First-principles data

When the (11-20) Y3GeTe2 surface (space group P-3m1) (8.5 Å film) is calculated with SCAN+rVV10, the vacuum work function is 3.39 eV.

We ran r2SCAN on the (10-10) K4ZnSb2 surface (space group R-3m) (5.1 Å film) and found that its surface energy is 0.28 J/m².